1. Zn6SSe5 [R3], Ga substituting for Zn (site 4 of 4), 1 in 24: r2SCAN+D4 (remark: doubtful: the moment doesn't fit the electron count, so bands are partly filled on this k-mesh) total magnetization of the cell 0.750 μ_B, highest spin magnetic moment among all atomic sites 0.201 μ_B
2. rhombohedral Bi₂Sr₃Se₆ [No. 166], neutral selenium vacancy (next to 6 Sr), cell size N_atoms = 33: r2SCAN+D4 (remark: doubtful) total magnetization of the cell 0.249 μ_B, highest spin magnetic moment among all atomic sites 0.011 μ_B
3. monoclinic K₂TeS₃ [No. 14], antimony incorporated on the tellurium sublattice, site fraction 1/4: DFT-PBEsol total magnetization of the cell 1.002 μ_B, highest spin magnetic moment among all atomic sites 0.154 μ_B
4. trigonal Al₂InPAs₂ [No. 156], neutral aluminum vacancy (site 3 of 4), cell size N_atoms = 48: DFT-PBEsol (remark: doubtful) total magnetization of the cell 0.974 μ_B
5. rhombohedral HfPbO₃ [No. 161], silver incorporated on the lead sublattice, site fraction 1/6: DFT-PBEsol total magnetization of the cell 0.969 μ_B, highest spin magnetic moment among all atomic sites 0.158 μ_B
6. FeSi-type RuSi [No. 198], titanium incorporated on the ruthenium sublattice, site fraction 1/16: SCAN+rVV10 (remark: doubtful: the moment doesn't fit the electron count, so bands are partly filled on this k-mesh) total magnetization of the cell 1.408 μ_B, highest spin magnetic moment among all atomic sites 0.259 μ_B
7. tetragonal Ba₄PBiO [No. 107], neutral phosphorus vacancy, cell size N_atoms = 35: vdW-DF (remark: doubtful) total magnetization of the cell 0.000 μ_B, highest spin magnetic moment among all atomic sites 0.000 μ_B
8. rhombohedral GaCrB₂O₆ [No. 148], hydrogen incorporated on the oxygen sublattice, site fraction 1/24: EV93 total magnetization of the cell 13 μ_B, highest spin magnetic moment among all atomic sites 3.590 μ_B
9. cubic Ir₃Cr [No. 221], ruthenium incorporated on the chromium sublattice, site fraction 1/8: r2SCAN+rVV10 (remark: doubtful) total magnetization of the cell 11.29 μ_B
10. tetragonal Al₅RuMo₂ [No. 123], iron incorporated on the ruthenium sublattice, site fraction 1/4: DFT-PBEsol (remark: doubtful) total magnetization of the cell 1.416 μ_B
11. orthorhombic ZnCd₃S₂Se₂ [No. 35], antimony incorporated on the selenium sublattice, site fraction 1/8: DFT-PBEsol (remark: doubtful: the moment doesn't fit the electron count, so bands are partly filled on this k-mesh) total magnetization of the cell 0.781 μ_B, highest spin magnetic moment among all atomic sites 0.174 μ_B
12. hexagonal perovskite Ta₄Ba₅O₁₅, sodium incorporated on the tantalum sublattice (3-fold site), site fraction 1/4: SCAN total magnetization of the cell 4 μ_B, highest spin magnetic moment among all atomic sites 0.946 μ_B
13. tetragonal Ga₂Te₅ [No. 87], niobium incorporated on the gallium sublattice, Nb doping level: 25%: r2SCAN+rVV10 total magnetization of the cell 2 μ_B, highest spin magnetic moment among all atomic sites 1.622 μ_B
14. Ge9Si5 [Cm], neutral Si vacancy (site 4 of 5), 42-atom cell: DFT-r2SCAN (remark: doubtful: the moment doesn't fit the electron count, so bands are partly filled on this k-mesh) total magnetization of the cell 1.066 μ_B, highest spin magnetic moment among all atomic sites 0.156 μ_B
15. monoclinic HgCd₃Mg₂S₆ [No. 8], bismuth incorporated on the sulfur sublattice (next to 3 Cd and 1 Mg), site fraction 1/18: DFT-PBEsol total magnetization of the cell 1 μ_B, highest spin magnetic moment among all atomic sites 0.263 μ_B
16. HfO2 [P42/nmc], Fe substituting for Hf, 25% Fe: DFT-r2SCAN total magnetization of the cell 4 μ_B, highest spin magnetic moment among all atomic sites 3.204 μ_B